Simulation summary

Q: What does r2SCAN give for a neutral B vacancy (site 1 of 2) in InB4Sb5 (Cm) (30-atom cell, from the pure elements) (remark: doubtful: it includes the strain energy of another functional's geometry)?
A: The formation energy is -0.56 eV.

Q: What does SevenNet-l3i5 (machine-learned potential) give for SiGeBi6O14 (C2)?
A: The elastic Debye temperature θ_D is 297.1 K.